Simulation summary

With r2SCAN, we obtain for Co2Np [R3m] a spectral reflectance R(λ) at 450 nm of 57 %, a spectral reflectance R(λ) at 550 nm of 58 %, a spectral reflectance R(λ) at 633 nm of 59 % and a spectral reflectance R(λ) at 650 nm of 60 %.

With r2SCAN, we obtain for Zn2Ag10Ca [Fmmm] a spectral reflectance R(λ) at 450 nm of 80 %, a spectral reflectance R(λ) at 550 nm of 85 %, a spectral reflectance R(λ) at 633 nm of 86 % and a spectral reflectance R(λ) at 650 nm of 86 %.

Calculations on La4Rh2Pd5 [P2/m] with r2SCAN yield a spectral reflectance R(λ) at 450 nm of 47 %, a spectral reflectance R(λ) at 550 nm of 48 %, a spectral reflectance R(λ) at 633 nm of 49 % and a spectral reflectance R(λ) at 650 nm of 49 %.

Calculations on ZnCu2Ni [C2/m] with r2SCAN yield a spectral reflectance R(λ) at 450 nm of 56 %, a spectral reflectance R(λ) at 550 nm of 61 %, a spectral reflectance R(λ) at 633 nm of 63 % and a spectral reflectance R(λ) at 650 nm of 64 %.

Calculations on Pb3CuHf5 [P63/mcm] with r2SCAN yield a spectral reflectance R(λ) at 450 nm of 47 %, a spectral reflectance R(λ) at 550 nm of 49 %, a spectral reflectance R(λ) at 633 nm of 47 % and a spectral reflectance R(λ) at 650 nm of 47 %.

With r2SCAN, we obtain for Zr2ScYAs4 [P2/m] a spectral reflectance R(λ) at 450 nm of 38 %, a spectral reflectance R(λ) at 550 nm of 37 %, a spectral reflectance R(λ) at 633 nm of 34 % and a spectral reflectance R(λ) at 650 nm of 34 %.

With r2SCAN, we obtain for PdSrGe3 [I4mm] a spectral reflectance R(λ) at 450 nm of 51 %, a spectral reflectance R(λ) at 550 nm of 47 %, a spectral reflectance R(λ) at 633 nm of 51 % and a spectral reflectance R(λ) at 650 nm of 51 %.

Calculations on NbLaSi3 [P63/mmc] with r2SCAN yield a spectral reflectance R(λ) at 450 nm of 49 %, a spectral reflectance R(λ) at 550 nm of 49 %, a spectral reflectance R(λ) at 633 nm of 50 % and a spectral reflectance R(λ) at 650 nm of 50 %.